Calculated properties

Q: What does LDA (VWN)+SOC give for tetragonal ordered W0.5Mo0.5Rh in I4/mmm?
A: The theoretical energy band gap is 0.00 eV.

Q: What does SevenNet-l3i5 (machine-learned potential) give for triclinic Cs3CuF6 in P-1 (at 4 GPa) (remark: doubtful)?
A: The lowest optical-branch frequency at the BZ center (negative for an imaginary mode) is 58.82 cm^-1.

Q: What does AM05 give for cubic zinc peroxide (remark: without LO-TO splitting)?
A: The top zone-centre optical mode is 870 cm^-1.

Task: estimate the SevenNet-0 (machine-learned potential) result for CdHgSe2 in P4/mmm.
Answer: frequency of the highest optical mode at Γ in the computed cell 145.2 cm^-1 and ΔE_mix vs. Fm-3m CdSe and Fm-3m HgSe 8.016 meV per atom

Q: What does LDA give for B2 CuPd in Pm-3m (at 16 GPa) (remark: without LO-TO splitting)?
A: The top zone-centre optical mode is 264 cm^-1.

Q: What does r²SCAN give for orthorhombic MnRu3Sc2Si4 in C222?
A: The N(E) within ~0.4 eV of EF is 0.520 states/eV per atom, the degree of spin polarisation around EF is -8.64 %, the frequency of the highest optical mode at Γ in the computed cell is 470.7 cm^-1, the highest spin moment of any atom is 3.053 μ_B and the ΔE_mix vs. I4/mmm ScMn2Si2 and I4/mmm ScRu2Si2 is 16.45 meV per atom.

Q: What does r2SCAN+SOC give for tetragonal HfMgPdZr in P4mm?
A: The N(E) within ~0.4 eV of EF is 0.548 states/eV per atom.

Q: What does GGA-PBEsol give for rhombohedral VW4 in R-3m?
A: The lowest optical-branch frequency at the BZ center (negative for an imaginary mode) is 165.1 cm^-1, the phonon contribution to the basal-plane electrical resistivity at 300 K is 4.065 micro-ohm cm, the c-axis ρe-ph at 300 K is 4.458 micro-ohm cm, the λep is 0.188 and the electron mean free path at 300 K is 23.06 nm.